Computed values

DD-PBE0 on HSE06 geometries predicts that an Al–vacancy defect pair (AlGa–VGa) in monoclinic InGaZnO4 (indium gallium zinc oxide) [P2/m] (Ga and Zn ordered in rows, charge -2, spin 1/2, about Cs symmetry, nucleus: Zn with 5 O at 1.99 to 2.08 Å, 2.08 Å from the atom with the most spin, mean of 2 alike) has a net spin on the atom (in its Voronoi cell) of -0.002 electrons.

PBE0-D3(BJ)//ωB97X-D3(BJ) predicts that the gas-phase dissociative electron attachment e⁻ + Mo(NtBu)2H → Mo(NtBu)2 + H⁻ (remark: not checked against measurements; a ground state's spin is unsure) has a thermochemical threshold energy at 0 K of 2.43 eV.

r²SCAN molecular dynamics gives the recoil ejection of F from the surface of OH/H-terminated Si(100)-(2×1) (one of each per dimer, all OH on the same side of the row) after replacement of 1.7 OH per nm² by F (T = 0 K, cell area A = 1.18 nm², outward recoil ⊥ surface, F bound to 1 surface Si, height −0.66 Å relative to the topmost atom) (remark: not checked against measurements) an outward kinetic energy left to the F once it has escaped (estimated after a recoil of 6.878 eV) of 0.17 eV and an outward kinetic energy left to the F once it has escaped (estimated after a recoil of 8.41 eV) of 2.00 eV.

ωB97M-V/SMD//B3LYP-D4 predicts that the splitting of the silicon model compound SiH(SiH3)2-SiH3 at the Si-Si bond by the HF2⁻ anion in water (3 additional explicit water molecules, 1 M etchant, associative mechanism) (remark: this method missed its lab check) has a Gibbs energy of the reactant complex relative to the separated reactants (25 °C) of 31.0 kJ/mol, a Gibbs energy of the first transition state relative to the separated reactants (Si-F forms and 2 H transfers, 25 °C) of 71.8 kJ/mol, a Gibbs energy of the intermediate relative to the separated reactants (adduct, 25 °C) of 66.5 kJ/mol, a Gibbs energy of the second transition state relative to the separated reactants (Si-Si breaks and H transfer, 25 °C) of 108.5 kJ/mol and a Gibbs energy of the product complex relative to the separated reactants (25 °C) of -53.9 kJ/mol.

LAK on r²SCAN geometries gives Zn-doped InAs (F-43m, 2.8×10²⁰ cm⁻³, 1.56% of In sites substituted) (neutral dopant repeated periodically, cell clamped at the dopant-free r2SCAN+rVV10 lattice, SO coupling ignored) (remark: not checked against measurements) a Fermi level below the valence band edge (undoped host with as many holes in rigid bands) of 0.111 eV and a density of states at the Fermi level (undoped host with as many holes in rigid bands) of 3.8e+21 per eV per cm³.

rev-vdW-DF2 predicts that C_Pd in the outermost atomic layer of Pd(111) (C does not stay on-site when relaxed) has a height of C above the clean surface's top atoms of -1.02 Å, a displacement of C from the lattice site of 1.98 Å, a distance from C to the nearest Pd of 1.97 Å, a Bader charge of C of -0.24 e and a largest displacement of a host atom of 0.14 Å.

r²SCAN+rVV10 predicts that the band of the N-H stretch of hydrogen-bonded NH2 bonded to Mo and Si (one mode per cell) at the reacting site after the step Mo(CO)6 → Mo(CO)5* + CO on NH2/NH-terminated β-Si3N4(0001) (6.0 NH2 nm⁻², 6.0 NH nm⁻²) (A_cell = 1.5 nm²) (remark: such values missed their lab check in r2SCAN+rVV10; the product may have lower forms; rough for a hydrogen-bonded group) has an anharmonic wavenumber (Morse estimate) of 3147 cm-1.

RPBE//r²SCAN+rVV10 gives the removal of one surface atom as RuCl3(g) on Cl-covered Ru(0001) at a coverage of 5.3 Cl atoms/nm², starting from the clean surface (A = 0.76 nm² per surface cell) (remark: not checked against measurements; an upper bound) a removal energy (at the easiest site found, with any ligands taken from the surface) of 7.08 eV.